First-principles data

1. rutile TiO2 with 4 Sc for Ti and 4 Sb for Ti in 8 formula units, lowest arrangement found, stress-free, space group Cmmm: HSE06 on r2SCAN+rVV10 geometries (remark: not checked against measurements) calculated energy gap 3.48 eV
2. zinc-blende GaAs [F-43m], interstitial As, charge 0, spin 1/2, about Cs symmetry, nucleus: Ga with 4 As at 2.44 to 2.46 Å, 5.6 Å from the atom with the most spin, mean of 2 alike: DD-PBE0 on HSE06 geometries Voronoi spin population of the atom 0.015 electrons
3. Σ9 (111)/(-1-15)[1-10] asymmetric tilt grain boundary in rock-salt ZrN: PBEsol + Landauer transport (remark: the same calculation in r2SCAN missed its lab check on pure metals' clean boundaries) ASR (area-specific resistance) 1.72 fΩ m², R̄ (incident from (111) grain) 67.2 %, R̄ (incident from (-1-15) grain) 64.6 %, Landauer–Büttiker conductance per unit area 0.3839 ×10¹⁵ S/m²
4. the reaction SiClOH* → SiOH* + Cl* on Si-terminated tetragonal MoSi2(112): harmonic transition-state theory on optB88-vdW//rev-vdW-DF2 (remark: the same calculation in rev-vdW-DF2 missed its lab check on barriers) 200 °C forward rate constant, log10(k/s⁻¹) 9.2, 300 °C forward rate constant, log10(k/s⁻¹) 9.9, 400 °C forward rate constant, log10(k/s⁻¹) 10.4
5. RhScSi [Pnma], r2SCAN structure, axes b < a < c: LAK average Fermi velocity 3.74 ×10⁵ m/s
6. one N atom replacing one O atom in amorphous Ga-Zn oxide (Ga:Zn atomic ratio 2:1), at an O site originally bonded to Ga at 1.84 Å, Ga at 1.86 Å, Ga at 1.87 Å, Fermi level at the conduction band minimum, against ½N2 and ½O2: DD-PBE0 (remark: a learned potential made the glass; not checked against measurements, and a related check on crystals missed; one site in one model) energy of formation for charge state +1 6.79 eV, energy of formation for charge state -1 2.39 eV
7. hexafluorobutadiene adsorbed on bare β-Ga2O3(010), coverage 0.73 per nm², intact: HSE06-D3//r2SCAN+rVV10 (remark: not checked against measurements; the surface is metastable, as it has a lower form; at best metastable, as a reacted form is lower in r2SCAN+rVV10; a bond of the surface opens) ΔE_ads (negative means binding) -2.68 eV
8. Mo(110) with one Mo atom 2.1 Å below the surface replaced by Sc: r2SCAN+rVV10 on rescaled rev-vdW-DF2 geometries (remark: the same calculation in rev-vdW-DF2 missed its lab check on pure metals) substitution energy of Sc for Mo relative to bulk Sc and bulk Mo -0.02 eV, ΔE_seg (this site minus the equivalent site at 4.4 Å depth) 0.11 eV
9. single Pd atom on S-deficient freestanding monolayer 1T-SnS2, one S atom removed from the top surface: rev-vdW-DF2 on r2SCAN+rVV10 geometries (remark: not checked against measurements; from below, a trap on the path costs more to leave) E_b(top→bottom) through the sheet, referenced to the landing site 1.32 eV, E_a for penetration of the sheet from below, from the landing site 1.35 eV
10. gas-phase dissociation MoCp(NH2)2 → MoCp(NH2) + NH2: ωB97M-V//ωB97X-D3(BJ) (remark: not checked against measurements; a ground state's spin is unsure) bond dissociation energy at 0 K 3.18 eV
11. aluminum (110) surface, bare before adsorption, with 4.4 × 10¹⁴ F atoms/cm² adsorbed, reaction 1/2 F2(g) → F(surface), 0.90 nm² cell: rev-vdW-DF2//r2SCAN+rVV10 (remark: r2SCAN+rVV10 missed its lab check; a rebuilt layer, which a real surface needn't reach) average ΔE of reaction over the coverage range from zero to the present coverage -4.51 eV, average reaction energy from 2.2 per nm² to this coverage -4.70 eV
12. tetragonal (P42/nmc) ZrO2 with Al on 12.5% of the cation sites and Ta on 12.5% of the cation sites, stress-free, one quasi-random Zr24Al4Ta4O64 cell: r2SCAN+rVV10 (remark: the tetragonal cell is distorted, and is tetragonal only on average) average effective coordination number of O 2.9, mean bond length of oxygen atoms 2.067 Å